First-principles data

At the r²SCAN on HSE06 geometries level, N on O's site next to N on O's site in bixbyite In2O3 (Ia-3) (charge +2, spin 1, about C2 symmetry, nucleus: In with 5 O at 2.13 to 2.17 Å and 1 N at 2.43 Å, 2.43 Å from the atom with the most spin, mean of 2 alike) shows an e²Qq/h of ¹¹⁵In of 155 MHz and a local spin population from Voronoi analysis of 0.031 electrons.